First-principles data

HfO2 [#29], (100) slab, slab thickness = 5.2 Å | GGA-PBEsol | ionization potential: 7.4 eV
K2ClI [R-3m], (11-20) surface, 9.1 Å film | HSE06@PBE | ionization potential: 6.0 eV
Si2Ge2H, two-dimensional structure | DFT-LDA | ionization potential: 4.0 eV
In3AlGaP5 [Cm], (010) surface, 8.1 Å film | HSE06@PBE | ionization potential: 5.8 eV
alpha-quartz GeO2 [#154], (0001) slab, slab thickness = 11.4 Å | GGA-PBEsol | ionization potential: 8.3 eV
WMoSTe3 [Cm], sheet, 1 layer | HSE06@PBE (remark: doubtful) | ionization potential: 5.3 eV
θ-Al2O3 [#12], (100) slab, slab thickness = 17.0 Å | PBE+D3(BJ) | ionization potential: 6.7 eV
Ga2AsBi [#160], (11-20) slab, slab thickness = 8.4 Å | DFT-LDA | ionization potential: 4.6 eV
WMgO4 [#141], (110) slab, slab thickness = 4.8 Å | SCAN | ionization potential: 7.7 eV
Sb2AsClBr2 [#31], two-dimensional structure, number of layers: 2 | PBE+D3(BJ) (remark: doubtful: the cells may differ in a second way, such as a distortion that only some of them made, so their differences needn't come from the stated change) | ionization potential: 5.4 eV
YNbO4 [P2/c], (001) surface, 10.5 Å film | HSE06@PBE | ionization potential: 8.4 eV
ordered InP0.4As0.4Sb0.2 [#119], (100) slab, slab thickness = 4.3 Å | DFT-LDA | ionization potential: 5.0 eV
zinc-blende BiGa, (110) slab, slab thickness = 4.6 Å | GGA-PBE | ionization potential: 4.4 eV
AlGaInAs3 [#156], (11-20) slab, slab thickness = 8.2 Å | r2SCAN+rVV10 | ionization potential: 5.4 eV
β-InSe [P63/mmc], sheet, 2 layers | PBE+D4+SOC | ionization potential: 5.6 eV
monoclinic NbAlO4, (100) slab, slab thickness = 17.5 Å | r2SCAN+SOC | ionization potential: 7.9 eV